Calculated properties

## GdCuHg7Cd3Te4Se8 in P1
r²SCAN+rVV10 results
volume: 30.4 Å³ per atom

## Ti$_3$Rh$_2$Au$_2$ in I4/mmm, (0 0 1) surface, slab: large
r²SCAN results
adsorption energy of H by r2SCAN: 0.30 eV

## MnSn3O8 in Pmmm
r²SCAN+rVV10 results
remark: the crystal is unstable
energy to give off O2: 1.74 eV per molecule

## Sr$_4$Zn$_2$O in P4/nmm, (0 0 1) surface
r²SCAN results
remark: on the SrO side of (001), N next to Sr, H to O
energy of NH3's fragments side by side in r2SCAN: -0.54 eV

## KZr$_2$Se$_4$ in Cmcm
r²SCAN+rVV10 results
mean surface energy of the equilibrium shape: 0.55 J/m²
share of the equilibrium shape on its main form of face: 41 %
flatness of the equilibrium shape: 1.19
elongation of the equilibrium shape: 1.05
sphericity of the equilibrium shape: 0.90
formation energy of a 5 nm particle: -1.444 eV per atom

## Ca$_4$AgTe$_5$ in P3m1
r²SCAN results
volume: 32.4 Å³ per atom

## Na$_2$Si$_2$O$_3$Se$_2$ in C2
r²SCAN results
volume: 20.6 Å³ per atom

## Ce$_2$Pt$_6$Ga in C2/m
r²SCAN results
remark: the magnetic order is undecided
largest atomic moment: 0.79 μB
magnetisation: 0.00 T
size of the spin polarisation at Fermi level: 0.00 %
lead of parallel spins over the best other order: 0.0 meV per magnetic atom

## NaMg$_2$Zr$_2$TaN$_6$ in Fddd
r²SCAN results
energy of formation: -1.41 eV per atom

## Bi$_4$S$_3$F$_6$ in I$\bar{4}$3d
HSE results
computed band gap: 1.51 eV

## InBH$_4$ in F$\bar{4}$3m
DD-RSH-CAM results
computed band gap by DD-RSH-CAM: 4.53 eV

## La$_3$IrO$_6$ in P2$_1$/c, (1 1 0) surface
r²SCAN results
remark: may be polar
surface energy: 1.00 J/m²